Computed values

alpha-quartz silica, B_Si-C_O, charge -1, spin 1, about C1 symmetry, nucleus: O with 1 B at 1.47 Å and 1 Si at 1.58 Å, 2.53 Å from the atom with the most spin by r2SCAN on HSE06 geometries => nuclear quadrupole coupling constant of ¹⁷O -5.60 MHz, spin-up minus spin-down electron count in the atom's Voronoi cell 0.028 electrons
Si-Si bond breaking by H2O with the aid of F⁻(aq) for silicon modeled as a SiH(SiH3)2-SiH3 cluster, 3 further explicit waters, etchant at 1 mol/L, associative path by PBE0-D3(BJ)/SMD//B3LYP-D4 (remark: this method missed its lab check) => Gibbs free energy barrier at 25 °C (largest rise from the reactants or any preceding minimum) 121.3 kJ mol⁻¹, log10 of the Eyring rate constant per bond (s⁻¹) at 25 °C and 1 M etchant -8.5
anation of [Fe(H2O)6]³⁺ by CH2N5⁻ in aqueous medium to yield [Fe(CH3N5)(OH)(H2O)4]²⁺ and H2O, ligand, in any protonation state: 5-aminotetrazolate by r2SCAN-D4/SMD//B3LYP-D4 with no outer waters (remark: the same calculation in ωB97M-V/SMD missed its lab check; the method's mean absolute error on like measurements is 8.8 log units) => base-10 logarithm of the binding constant K at 25 °C 20.4
surface dissociation step CH3NH2* + * → CH3NH* + H* on Al/Sc-terminated Al3Sc(111) by harmonic transition-state theory on r2SCAN+rVV10//rev-vdW-DF2 (remark: the same calculation in rev-vdW-DF2 missed its lab check on barriers) => log10(k_1/s⁻¹), forward step, T = 200 °C 1.9, log10(k_1/s⁻¹), forward step, T = 300 °C 3.9, log10(k_1/s⁻¹), forward step, T = 400 °C 5.3, log10 of the reverse rate constant in s⁻¹ at 300 °C, per site at unit coverages 0.1, log10 of the probability of reaction per surface impingement from the gas at 300 °C -2.1
Co(0001) with an adatom, reaction Co* + 2 HCl(g) + TMEDA(g) → CoCl2(TMEDA)(g) + H2(g) (TMEDA = tetramethylethylenediamine) at the added Co atom (originally bonded to 3 Co), 1.31 nm² cell by rev-vdW-DF2//r2SCAN+rVV10 (remark: not checked against measurements) => overall ΔE per removed atom -1.67 eV
hafnium diboride (space group P6/mmm), Ru_B center by r2SCAN (remark: not checked against measurements; may not be converged with the cell's size) => Ru impurity formation energy, referenced to bulk Ru and bulk B 6.09 eV
Ca3Al2Si2 (space group Immm), r2SCAN structure, axes a < b < c by HSE06 => ⟨v_F⟩ 6.04 ×10⁵ m/s
gas-phase dissociative ionization e⁻ + c-C4H3F5 → C4H2F5 (SMILES FC1[CH]C(F)(F)C1(F)F) + H⁺ + 2 e⁻, parent molecule: 1,1,2,2,3-pentafluorocyclobutane by PBE0-D3(BJ)//ωB97X-D3(BJ) => E_th (thermochemical, 0 K) 17.86 eV
chlorine-modified amorphous HfO2 (bare starting surface, 5.0 substitutions/nm², each replacing one O with 2 Cl), reaction O(surface) + Cl2(g) → 2 Cl(surface) + 1/2 O2(g), 1.20 nm² cell by RPBE//r2SCAN+rVV10 (remark: not checked against measurements; a rebuilt layer, which a real surface needn't reach; one patch of a glass that a learned potential made) => mean differential reaction energy over the range from zero to this coverage -0.12 eV
gaseous SnCl2(OMe), name: dichloro(methoxo)tin by ωB97M-V without VV10//ωB97X-D3(BJ) (remark: not checked against measurements) => static isotropic electronic polarizability α_iso 13.2 Å³
Ni (space group Fm-3m), solute Ag on the (111) surface, unreconstructed, with the B step (close-packed, with a triangular microfacet), on the vicinal (332) surface with terraces 11.3 Å wide, one Ag per 7.3 Å of step, with Ag as an adatom on the terrace, in an hcp hollow by PBEsol (remark: not checked against measurements; on a coarse k-mesh) => site energy referenced to the most favourable on-terrace adatom site 0.01 eV
CHNH2* → CHNH* + H* on the Mo/Si-terminated (110) surface of tetragonal MoSi2 by optB88-vdW//rev-vdW-DF2 (remark: not checked against measurements) => surface reaction energy ΔE, each adsorbate in its own cell -0.65 eV
4H-silicon carbide, Ni_Si center, 4H polytype, charge -2, spin 1, on the hexagonal site of Si, about C3v symmetry, nucleus: C with 4 Si at 1.87 to 1.90 Å, 4.77 Å from the atom with the most spin, mean of 6 alike by r2SCAN on HSE06 geometries (remark: in a test radical the isotropic part was over 25% off the all-electron value) => isotropic HFCC for ¹³C 5.56 MHz, ¹³C anisotropic hyperfine parameter b (A∥ = a + 2b) 0.98 MHz
bare ruthenium(0001), pentakis(dimethylamido)tantalum adsorbed on a full inhibitor layer of bis(dimethylamino)dimethylsilane (bound by SiMe2(NMe2)2 → SiC6H17N2* + ½ H2; 1.9 per nm²), 1.57 nm² cell, gas at 10 Pa by transition-state theory on r2SCAN+rVV10 (remark: not checked against measurements; with estimated vibrations) => log10 of the equilibrium fractional coverage by the intact molecule at 250 °C, ignoring reactions -9.7
SiH3I on Co/Si-terminated CoSi(100) by r2SCAN+rVV10//rev-vdW-DF2 (remark: the same calculation in rev-vdW-DF2 missed its lab check; some starts fell apart, so it may be short-lived; the slab's lower magnetic state isn't used) => surface binding energy of the adsorbate, E_b (negative if bound) -2.27 eV, formation energy referenced to gas-phase SiH4, HI and H2 -2.96 eV
wet-etch step in which H2SO4 in water breaks the Al-O bond of the Al2O3 cluster model Al(OH)2(H2O)-OAl(OH)2(H2O), 3 further explicit waters, etchant at 1 mol/L, its parts already together, a path on which the metal first binds the new group by ωB97M-V/C-PCM//B3LYP-D4 (remark: this method missed its lab check; the metal has fewer neighbors than in many solids, so may react far more easily than its film; the metal may hold too few waters; ωB97M-V's barriers on metals are below measured ones; forms with a further bridge, which can be much lower, were left out) => Gibbs free energy barrier at 25 °C (largest rise from the reactants or any preceding minimum) 75.5 kJ mol⁻¹, base-10 logarithm of the per-bond Eyring rate in s⁻¹ at 25 °C and a pre-associated etchant concentration of 1 mol L⁻¹ -0.4
reaction Ir(C2H4)2(acac)(g) + AlH3(N(CH3)3)(g) → Ir(s) + AlH2(acac)(g) + N(CH3)3(g) + 2 C2H4(g) + 1/2 H2(g), acac: acetylacetonate by ωB97M-V with measured sublimation enthalpies (remark: this method missed its lab check) => reaction enthalpy at 298 K -1.69 eV
one Fe atom on an unsupported 1H-MoS2 monolayer in which a single Mo is replaced with Nb by RPBE on r2SCAN+rVV10 geometries (remark: the same calculation in r2SCAN+rVV10 missed its lab check; the path crosses beside the opening) => relative energy of the permeation transition state (reference: isolated atom) -0.04 eV, saddle-point energy for permeation through the sheet, relative to an adatom on the pristine sheet 1.53 eV
Yb-doped monoclinic Hf0.5Zr0.5O2 (P21/c) with Yb on 6.25% of cation sites and charge-compensating vacancies on 1.56% of O sites, stress-free, one quasi-random Hf15Zr15Yb2O63 cell by HSE06 => mean static relative permittivity at constant strain 18.0, lowest principal clamped static permittivity ε^S 15.3, intermediate principal clamped static permittivity ε^S 18.6, largest principal static relative permittivity ε^S 19.9
amorphous InGaZnO_x (In/Ga/Zn molar ratio 2/1/1), O atom (neighbours Zn at 1.96 Å (which has 4 O), In at 2.10 Å (6 O), In at 2.12 Å (5 O), In at 2.30 Å (6 O)), defect-free, quenched sample 4 by r2SCAN ΔSCF (remark: not checked against measurements; a learned potential made the glass) => core-electron binding energy shift ΔCEBE of O 1s from the O mean in the defect-free film -0.26 eV
ZrO2:(Ga,F) in the polar Pca2₁ phase, 12.5% cation-site Ga and 6.25% anion-site F, stress-free, one quasi-random Zr28Ga4O60F4 cell by LDA => mean static relative permittivity at constant strain 30.0, clamped static relative permittivity along a (long axis) 20.6, static dielectric constant along b at fixed strain 26.1, static dielectric tensor component ε_33 at fixed strain, with 3 along the polar axis c 43.3
dissociative ionization of gas-phase CF2ICF2I by electron impact to give CF2ICFI⁺ + F + 2e⁻, parent molecule: tetrafluoro-1,2-diiodoethane by ωB97M-V//ωB97X-D3(BJ) => E_th (thermochemical, 0 K) 12.94 eV
parallel-stacked bilayer BN (Ab Bc registry), at +1% biaxial strain, sites lettered from the bottom, anions in capitals by r2SCAN+rVV10 (remark: not checked against measurements) => VBM energy at K with the top-side vacuum level set to zero -6.008 eV, layer 1 contribution to the VBM (layers counted from the bottom) 100 %, layer 2 contribution to the VBM (layers counted from the bottom) 0.00 %, CB edge position (M point) vs. top vacuum level -0.965 eV, projected weight of the lowest-energy conduction band state on layer 1 from the bottom 38 %, projected weight of the lowest-energy conduction band state on layer 2 from the bottom 62 %
porous methylated silica glass (SiCOH) containing two CH3 groups per three Si (modeled by Si27C18O45H54), reaction Si-CH3 + HF → Si-F + CH4 of one molecule with one Si-CH3 bond, at one 1.84 Å bond picked for a low transition state, with the attacked Si bonded to O at 1.62, O at 1.62, O at 1.63 and C at 1.84 Å, and the leaving C to H at 1.09, H at 1.09, H at 1.10 and Si at 1.84 Å at angles of 110°, 111° and 111° to the bond by r2SCAN on r2SCAN+rVV10 geometries (remark: barely checked against measurements; the glass is a bond-switching model; probably about 0.2 eV too low, to judge by coupled cluster on molecules) => saddle-point energy (isolated molecule + pristine glass taken as zero) 1.37 eV, ΔE‡ relative to the molecule's lowest minimum beside the bond 1.76 eV